Computed values

Crystal & Space group & Functional & Saturation magnetisation μ_0M_s [T] & Electron spin polarisation at ε$_{F}$ [%] \\
\hline
rhombohedral Ru$_{3}$V$_{2}$As$_{2}$ & R3m & r2SCAN meta-GGA & 0.23 & 100 \\
orthorhombic Pu$_{2}$PdNaS$_{4}$ & Cmcm & r2SCAN meta-GGA & 0.58 & 91 \\
orthorhombic VTi$_{4}$N & Cmc2$_{1}$ & r2SCAN meta-GGA & 0.15 & -7 \\
triclinic Cr$_{2}$KF$_{12}$ & P-1 & r2SCAN+U+rVV10 & 0.061 & 100 \\